Computed values

1. Co8Nb2TaTi (No. 160): LDA (remark: doubtful: it includes the strain energy of another functional's geometry) formation enthalpy -0.3 eV per atom
2. Ti2PtCu (P4mm): WC density of states N(E) averaged over approximately EF ± 0.2 eV 0.645 states/eV per atom, Fermi velocity averaged over the Fermi surface 3.452 10⁵ m/s
3. TiVGe2 (No. 65): r²SCAN+rVV10 theoretical band gap 0.0 eV
4. Cd2SeTe (No. 156): RPBE+D3+SOC (remark: doubtful: the gap is so narrow that the bands may be crossed or inverted) theoretical minimum direct band gap 0.075 eV
5. cubic K2SnBr6 (Fm-3m), on the lattice of K2SeBr6: r2SCAN electron effective mass 0.31 mₑ
6. W2Ga3 (P4/m): PET-OMat-S (machine-learned potential) atomic volume 16 Å^3/atom
7. CoMnIrSi (No. 216): PBEsol net spin moment 1.2 μB per atom
8. ScInSiGeO7 (P1): r2SCAN atomic volume 12 Å^3/atom